HISS run on alpha-quartz SiO2 in P3221, Se on O's site, net spin 2 μB at charge +2 and 1 μB at charge +1, in a metastable form at charge +2 (remark: one vibration describes it poorly; such values missed their lab check) finished: Huang–Rhys S of the final charge state +2 after a vertical transition at the geometry of charge state +1 = 45, 1D effective phonon energy ħΩ, charge +2, +2/+1 CCD = 53 meV, Huang–Rhys S of the final charge state +1 after a vertical transition at the geometry of charge state +2 = 44, 1D effective phonon energy ħΩ, charge +1, +2/+1 CCD = 34 meV